Computed values

IrRh2Al3 in Cmmm; PET-OMat-S (machine-learned potential); K0: 201 GPa